| Compound | Functional | Remark | Log10 of an upper bound on the high-pressure rate constant in s⁻¹ (200 °C) | Log10 of an upper bound on the high-pressure rate constant in s⁻¹ (300 °C) | Log10 of an upper bound on the high-pressure rate constant in s⁻¹ (400 °C) |
|---|---|---|---|---|---|
| the gas-phase reaction Ga(NMe2)2 → Ga(NMe2) + NMe2 | a collision-limit estimate on CCSD(T)//PBE0-D3(BJ) | not checked against measurements | 7.6 | 9.5 | 10.9 |
| the gas-phase reaction IrCp(CO)(PMe3) → IrCp(PMe3) + CO | a collision-limit estimate on ωB97M(2)//PBE0-D3(BJ) | not checked against measurements | -16.2 | -10.1 | -5.9 |